{"compound": "gaseous Pt(CO)2(py)⁺", "system": "doublet, cation of: dicarbonyl(pyridine)platinum", "method": "ωB97X-D3(BJ)", "shortest central atom–ligand distance d(Pt–C) [angstrom]": 1.929, "longest Pt(center)–C(ligand) distance [angstrom]": 1.989, "d(Pt–N) [angstrom]": 2.090, "C–Pt–C angle [°]": 99, "smallest C–Pt–N bond angle [°]": 98, "maximum bond angle θ(C-Pt-N) [°]": 163}